## HfO2(001) (monoclinic, hydroxylated, bridging OH at 7.6 nm⁻²), surface O atom (bonded to 2 Hf, and to Si of the adsorbate; 0.7 Å below the adsorbate-free surface's top heavy atom; one of 2 alike) beside the adsorbed product of the step O-H* + Si2Cl6 → O-Si(SiCl3)Cl2* + HCl (SiCl3 = trichlorosilyl), coverage 0.95 per nm²
PBEsol ΔSCF on r2SCAN+rVV10 geometries results
remark: its lab check passed, but had no case like this; the product may have lower forms
O 1s core-level binding energy (CLBE, from the surface's pre-adsorption vacuum level, aligned to one measured peak): 535.61 eV
O 1s binding energy shift relative to the substrate peak: 0.21 eV

## hydroxylated (0001) surface of α-Al2O3 with a bridging OH density of 15.3 nm⁻², O atom (in C6H14O3V; bonded to V; accepting an H bond from O) of the adsorbed product of the step O-H* + VO(OiPr)3 → O-VO(OiPr)2* + iPrOH, coverage 0.73 per nm²
PBEsol ΔSCF on r2SCAN+rVV10 geometries results
remark: its lab check passed, but had no case like this; the product may have lower forms; less sure, as electrons probably drifted into a level that the hole pulls down
O 1s core-level binding energy (CLBE, from the surface's pre-adsorption vacuum level, aligned to one measured peak): 535.32 eV
O 1s binding energy shift relative to the substrate peak: 0.98 eV

## pristine (-111) facet of m-ZrO2, surface O atom (bonded to 2 Zr, and to B of the adsorbate; level with the adsorbate-free surface's top heavy atom) beside intact adsorbed BCl3, coverage 0.75 per nm²
PBEsol ΔSCF on r2SCAN+rVV10 geometries results
remark: its lab check passed, but had no case like this
O 1s core-level binding energy (CLBE, from the surface's pre-adsorption vacuum level, aligned to one measured peak): 536.09 eV
O 1s binding energy shift relative to the substrate peak: 0.75 eV

## hydroxylated α-cristobalite SiO2(101) (single silanols, 4.9 OH/nm²), surface O atom (bonded to Si, and to Ge of the adsorbate; 0.3 Å below the adsorbate-free surface's top heavy atom) beside the adsorbed product of the step O-GeH3* + O3 → O-GeH2(OOOH)* (earlier: Ge2H6 binds at O-H and loses GeH3 as GeH4; GeH3 = germyl), coverage 0.61 per nm²
HSE06 ΔSCF on r2SCAN+rVV10 geometries results
remark: its lab check passed, but had no case like this; the product may have lower forms
O 1s core-level binding energy (CLBE, from the surface's pre-adsorption vacuum level, aligned to one measured peak): 537.59 eV
O 1s binding energy shift relative to the substrate peak: -0.36 eV

## adsorbate-free Ir(111), O atom (in C4H10AlO; bonded to C and Al, and to Ir of the surface) of the adsorbed product of the step AlMe2(OiPr) → AlMe(OiPr)* + Me*, coverage 0.98 per nm²
PBEsol ΔSCF on r2SCAN+rVV10 geometries results
remark: its lab check passed, but had no case like this; the product may have lower forms
EB(O 1s) (EF = 0, calibrated to one experimental line): 531.12 eV

## (OH + H)/Si(100)-(2×1) (one pair per dimer, all OH on one side of the row), O atom (bonded to C and Ti; one of 4 alike) of intact adsorbed Ti(OMe)4, coverage 0.85 per nm²
PBEsol ΔSCF on r2SCAN+rVV10 geometries results
remark: its lab check passed, but had no case like this; the surface is metastable, as it has a lower form; at best metastable, as a reacted form is lower
O 1s core-level binding energy (CLBE, from the surface's pre-adsorption vacuum level, aligned to one measured peak): 535.75 eV

## dimerized (100) face of Si0.5Ge0.5, each dimer carrying OH on its silicon atom and H on its germanium atom, with the OH groups zigzagging from side to side along the row, O atom (in O3Ru; bonded to Ru, and to 2 Si of the surface) of reacted RuO4 (split into O2Ru (on Ge and Si), O (on Si) and O (on Ge and Si)), coverage 0.82 per nm²
r2SCAN ΔSCF on r2SCAN+rVV10 geometries results
remark: its lab check passed, but had no case like this; one random arrangement of the alloy; other products may be lower
O 1s core-level binding energy (CLBE, from the surface's pre-adsorption vacuum level, aligned to one measured peak): 536.34 eV

## hydroxylated hexagonal La2O3(0001) (10.0 OH/nm²), O atom (bonded to H and C, and to La of the surface; donating an H bond to O) of intact adsorbed HCOOH, coverage 0.83 per nm²
HSE06 ΔSCF on r2SCAN+rVV10 geometries results
remark: its lab check passed, but had no case like this; one of several forms of this termination; the surface is metastable, as it has a lower form; at best metastable, as a reacted form is lower; a bond of the surface opens; a little less sure, as it converged slowly
O 1s core-level binding energy (CLBE, from the surface's pre-adsorption vacuum level, aligned to one measured peak): 535.99 eV

## adsorbate-free W(110), O atom (in C11H10Co2O5; bonded to C, and to 2 W of the surface) of the adsorbed product of the step CCTBA → CO* + C11H10Co2O5* (CCTBA dissociates at its Co-C bond), coverage 0.88 per nm²
RPBE ΔSCF on r2SCAN+rVV10 geometries results
remark: its lab check passed, but had no case like this; the product may have lower forms
EB(O 1s) (EF = 0, calibrated to one experimental line): 531.45 eV

## hydroxylated anatase TiO2(001), with 4.7 terminal OH per nm², surface O atom (bonded to H and 2 Ti; 1.1 Å below the adsorbate-free surface's top heavy atom) beside the adsorbed product of the step O-TiCl3* + H2O → O-TiCl2(OH)* + HCl (earlier: TiCl4 binds at O-H and loses Cl as HCl), coverage 0.78 per nm²
PBEsol ΔSCF on r2SCAN+rVV10 geometries results
remark: its lab check passed, but had no case like this; the real surface's full reconstruction is left out; the product may have lower forms
O 1s core-level binding energy (CLBE, from the surface's pre-adsorption vacuum level, aligned to one measured peak): 537.10 eV
O 1s binding energy shift relative to the substrate peak: 1.41 eV

## TiN(111) with a full NH adlayer extending the nitrogen sublattice, O atom (bonded to Ti of the surface; accepting an H bond from O) of reacted H2O2 (split into O (on Ti) and H2O (with no bond to the surface)), coverage 1.08 per nm²
PBEsol ΔSCF on r2SCAN+rVV10 geometries results
remark: its lab check passed, but had no case like this; an idealized termination; other products may be lower
EB(O 1s) (EF = 0, calibrated to one experimental line): 529.48 eV

## amorphous HfO2 between W(110) electrodes with 6.2 more O per nm², O atom (bonded to 3 W at 2.06 to 2.35 Å and 1 Hf at 2.06 Å; 2.6 Å from the defect's centre; 1.4 Å outside the electrode's outer plane) at interstitial O (1.3 Å outside the electrode's outer plane) in a stack
PBEsol ΔSCF on r2SCAN geometries results
remark: atoms' shifts narrowly missed their lab check; one small model of the interface; the stack has a lower, rebuilt form; includes a wider rearrangement of the stack; the oxide's binding energies are probably too high
O 1s core-electron binding energy (CEBE) from the Fermi level, with one-line calibration to experiment: 531.49 eV